Simulation summary

According to WC, intermetallic Ti3Cu in Pm-3n (remark: doubtful: the average over energy may be far from the value at the Fermi level itself, and can even change the other way) has a D(E) averaged from about 0.2 eV below to about 0.2 eV above EF of 1.262 states/eV per atom.